{"formula": "wurtzite GaN", "sg": "P63mc", "case": "As on N's site next to interstitial Li, charge +1, atom: Li with 3 N at 1.98 to 2.00 Å, 6 Ga at 2.35 to 2.45 Å and 1 As at 2.56 Å, part of the defect", "xc": "r2SCAN ΔSCF", "remark": "such values missed their lab check, which had only other elements", "Li 1s core-level binding energy shift relative to substitutional Li on the Ga site in charge state -2 [eV]": 3.81, "Li 1s initial-state CLS vs. Li_Ga (q = -2) [eV]": 4.32, "core-hole screening contribution to the Li 1s binding-energy shift with respect to substitutional Li_Ga with charge -2 [eV]": -0.51}
{"formula": "wurtzite aluminum nitride", "sg": "P6₃mc", "case": "gallium-lithium pair (Ga_Al–Li_Al), charge -2, atom: Li with 4 N at 2.01 to 2.06 Å, part of the defect", "xc": "PBEsol ΔSCF on r2SCAN geometries", "remark": "such values missed their lab check, which had only other elements", "Li 1s core-level binding energy shift relative to substitutional Li on the Al site in charge state -2 [eV]": -0.02}
{"formula": "monoclinic HfO2", "sg": "P21/c", "case": "Si on Hf's site next to interstitial Li, charge +1, atom: Li with 5 O at 1.90 to 2.08 Å, 1 Si at 2.43 Å and 1 Hf at 2.78 Å, part of the defect", "xc": "HSE06 ΔSCF on r2SCAN geometries", "remark": "such values missed their lab check, which had only other elements", "Li 1s core-level binding energy shift relative to substitutional Li on the Hf site in charge state -3 [eV]": 0.63}